| Compound | Symmetry | System | Functional | Remark | Result |
|---|---|---|---|---|---|
| zinc-blende ZnS | F-43m | Cu on Zn's site | DFT-r2SCAN | - | no. of unpaired electrons for defect charge 0 1; no. of unpaired electrons for defect charge -1 0.0 |
| alpha-quartz germanium dioxide | - | Pdᵢ defect | DFT-r2SCAN | the spin is unsure; a lower state may be missing | no. of unpaired electrons for defect charge +3 1; no. of unpaired electrons for defect charge +1 1; no. of unpaired electrons for defect charge 0 0.0; no. of unpaired electrons for defect charge -1 1; no. of unpaired electrons for defect charge -2 0.0; Pd local moment for q = +3 (PAW sphere) 0.69 μB |